With harmonic transition-state theory on rev-vdW-DF2, we obtain for the reaction Ru(C6H6)(chd)* → Ru(C6H6)* + chd* on Ru(0001) precovered with 7.5 CO per nm² (1.59 nm² cell, chd: 1,3-cyclohexadiene) (remark: this method missed its lab check on clean surfaces' barriers; the barrier may be too high, as the path starts above the reactants' lowest state; the path may rise further; only an estimate, as no saddle converged; may be too fast, as any rise to the separated fragments isn't counted) a 200 °C forward rate constant, log10(k/s⁻¹) of -9.6, a 300 °C forward rate constant, log10(k/s⁻¹) of -5.7 and a 400 °C forward rate constant, log10(k/s⁻¹) of -3.0.